Calculated properties

Within TASK on r2SCAN+rVV10 geometries, a tetragonal PbTiO₃(001) film (space group P4mm) between two short-circuited SrO-terminated SrRuO₃(001) electrodes (17 cation planes thick, ending in TiO2, cubic perovskite SrRuO3 strained to fit the film, abrupt single-domain model, with Zr in place of all the outermost cations at its top interface) (remark: not checked against measurements; sensitive to spin; a band edge is near the Fermi level in r2SCAN+rVV10, so carriers may spill into the film; carriers spilled into the film in r2SCAN+rVV10, so barriers and fields reflect a pinned band edge, not the interface) is found to have a polarisation-induced change in mean electron barrier Δφ_n (both interfaces, up state minus down state) of 0.82 eV. a shorted FeCAP made of (001)-oriented Pca21 Hf₀.₅Zr₀.₅O₂ and W(110) electrodes (ordered-alloy slab of 8 cation planes, bcc W strained to fit the slab, abrupt single-domain approximation, polarization with respect to cubic fluorite, 1/2 F introduced per terminating cation at the upper interface) was studied in PBEsol on r2SCAN+rVV10 geometries (remark: not checked against measurements), where its polarisation-induced change in mean electron barrier Δφ_n (both interfaces, up state minus down state) equals 0.15 eV and its energy of the up-polarized state relative to the down-polarized state equals -0.17 J/m^2. a shorted capacitor of polar (Pca21) Hf0.5Zr0.5O2 (001) between Mo(110) electrodes (8 cation planes thick, ordered alloy, bcc Mo strained to fit the film, abrupt single-domain model, polarization counted from cubic fluorite, with 1/2 O removed for each outermost cation at its top interface) was studied in TASK on r2SCAN+rVV10 geometries (remark: not checked against measurements), where its polarisation-induced change in mean electron barrier Δφ_n (both interfaces, up state minus down state) equals -0.22 eV. the short-circuited TiN(111)/Pca2_1-Hf₀.₅Zr₀.₅O₂(001)/TiN(111) heterostructure with each electrode terminated by its Ti plane (8 cation planes thick, ordered alloy, rock-salt TiN strained to fit the film, abrupt single-domain model, polarization counted from cubic fluorite, with 1/6 O removed for each outermost cation at its top interface) was studied in TASK on r2SCAN+rVV10 geometries (remark: not checked against measurements; a band edge is near the Fermi level in r2SCAN+rVV10, so carriers may spill into the film), where its polarisation-induced change in mean electron barrier Δφ_n (both interfaces, up state minus down state) equals -0.14 eV.